| Compound | Symmetry | Theory | Result |
|---|---|---|---|
| SrZn4Si3 | P4/mmm | PET-OMat-S (machine-learned potential) | elastic constant C44 50.66 GPa; Poisson's ratio (Hill average) 0.246; longitudinal speed of sound in a polycrystal 4.934 km/s; transverse speed of sound in a polycrystal 2.864 km/s; elastic Debye temperature 356.8 K |
| BeZn3TeS3 | R3m | PET-MAD-S 1.6 (machine-learned potential) | elastic constant C44 31.64 GPa; Poisson's ratio (Hill average) 0.281; longitudinal speed of sound in a polycrystal 5.161 km/s; transverse speed of sound in a polycrystal 2.850 km/s; elastic Debye temperature 347.0 K |
| YZr2N3 | P-3m1 | PET-OMat-S (machine-learned potential) | elastic constant C44 154.9 GPa; Poisson's ratio (Hill average) 0.222; longitudinal speed of sound in a polycrystal 7.596 km/s; transverse speed of sound in a polycrystal 4.542 km/s; elastic Debye temperature 639.1 K |
| GaAlNP | P3m1 | MACE-MPA-0+D3(BJ) (machine-learned potential) | elastic constant C44 36.28 GPa; Poisson's ratio (Hill average) 0.308; Vickers hardness (empirical estimate) 6.182 GPa; longitudinal speed of sound in a polycrystal 6.197 km/s; transverse speed of sound in a polycrystal 3.263 km/s; elastic Debye temperature 437.6 K |
| MgScIrNi | F-43m | DFT-PBEsol | elastic constant C44 79.93 GPa; Drude plasma energy (mean over directions) 3.442 eV; resistivity times mean free path, ρλ (mean over directions) 21.96 10⁻¹⁶ Ω m²; Poisson's ratio (Hill average) 0.341; longitudinal speed of sound in a polycrystal 4.785 km/s; transverse speed of sound in a polycrystal 2.350 km/s |
| ScCd2 | P6/mmm | PET-OMAD-S (machine-learned potential) | elastic constant C44 25.08 GPa; Poisson's ratio (Hill average) 0.282; longitudinal speed of sound in a polycrystal 4.029 km/s; transverse speed of sound in a polycrystal 2.219 km/s; elastic Debye temperature 267.4 K |
| VAl5 | P6_322 | PET-OMAD-S (machine-learned potential) | elastic constant C44 91.92 GPa; Poisson's ratio (Hill average) 0.228; longitudinal speed of sound in a polycrystal 8.093 km/s; transverse speed of sound in a polycrystal 4.802 km/s; elastic Debye temperature 642.4 K |
| Ag2CuSbSe4 | I-4 | PET-MAD-S 1.6 (machine-learned potential) | elastic constant C44 16.04 GPa; Poisson's ratio (Hill average) 0.391; longitudinal speed of sound in a polycrystal 3.426 km/s; transverse speed of sound in a polycrystal 1.449 km/s; elastic Debye temperature 165.0 K |
| Ba2GaO4 | I4/mmm | DFT-PBEsol | elastic constant C44 38.21 GPa; Poisson's ratio (Hill average) 0.321; longitudinal speed of sound in a polycrystal 4.828 km/s; transverse speed of sound in a polycrystal 2.477 km/s; elastic Debye temperature 335.3 K |
| InAlBAs3 | P3m1 | DFT-HSE06 | elastic constant C44 38.46 GPa; Poisson's ratio (Hill average) 0.264; Vickers hardness (empirical estimate) 6.447 GPa; longitudinal speed of sound in a polycrystal 5.234 km/s; transverse speed of sound in a polycrystal 2.965 km/s; elastic Debye temperature 353.0 K |
| CrZrAs2 | P-3m1 | SevenNet-0 (machine-learned potential) | elastic constant C44 86.74 GPa; highest zone-centre vibration of the computed cell 245.6 cm⁻¹; Poisson's ratio (Hill average) 0.321; longitudinal speed of sound in a polycrystal 5.279 km/s; transverse speed of sound in a polycrystal 2.710 km/s; elastic Debye temperature 339.5 K |
| CdAgCl3 | P-31m | SevenNet-0 (machine-learned potential) | elastic constant C44 1.18 GPa; Poisson's ratio (Hill average) 0.374 |
| ordered In0.375Ga0.625N | P3m1 | PET-OMat-S (machine-learned potential) | elastic constant C44 65.66 GPa; Poisson's ratio (Hill average) 0.268; Vickers hardness (empirical estimate) 11.86 GPa; longitudinal speed of sound in a polycrystal 6.295 km/s; transverse speed of sound in a polycrystal 3.542 km/s; elastic Debye temperature 494.6 K |
| VP (vanadium monophosphide) | P-6m2 | DFT-r2SCAN | elastic constant C44 188.8 GPa; highest zone-centre vibration of the computed cell 406.8 cm⁻¹; Poisson's ratio (Hill average) 0.238; longitudinal speed of sound in a polycrystal 8.051 km/s; transverse speed of sound in a polycrystal 4.719 km/s; elastic Debye temperature 658.2 K |
| HfTiNbIn | P4mm | MACE-MPA-0 (machine-learned potential) | elastic constant C44 63.78 GPa; Poisson's ratio (Hill average) 0.327; longitudinal speed of sound in a polycrystal 4.264 km/s; transverse speed of sound in a polycrystal 2.160 km/s; elastic Debye temperature 266.2 K |
| Au5AgGa | P4/mmm | DFT-PBEsol | elastic constant C44 34.35 GPa; Poisson's ratio (Hill average) 0.428; longitudinal speed of sound in a polycrystal 3.262 km/s; transverse speed of sound in a polycrystal 1.153 km/s; elastic Debye temperature 150.3 K |